{"formula": "C4 La4 O1 S3", "sg": "Cm", "xc": "r2SCAN meta-GGA", "remark": "doubtful: the cell and its end members may not have kept one structure", "energy relative to the composition-weighted average of LaCO and LaCS in their C2/m forms [meV/atom]": 44.01}